Calculated properties

formula & case & functional & remark & mean bond distance of the stretching bonds [angstrom] \\
\hline
α-cristobalite SiO2(101) with 4.9 single silanols per nm² & band of the Si-O stretch of OH bonded to Si (mixed with the motion of the slab's own bonds; bend of OH bonded to Si; 7 modes per cell) at the reacting site before the step Hf-O-H* + HfCl4 → Hf-O-HfCl3* + HCl (earlier: HfCl4 binds at O-H and loses Cl as HCl, then H2O replaces the grafted group's Cl with OH, releasing HCl (three times)), 1.6 nm² cell & PBEsol & - & 1.629 \\
Si(111), with one OH on each top Si atom & band of the Si-O stretch of OH bonded to Si (4 modes per cell) at the reacting site after the step O-H* + SiMe3(NMe2) → O-SiMe3* + HNMe2, 1.2 nm² cell & rev-vdW-DF2 & an idealized termination; the product may have lower forms & 1.691 \\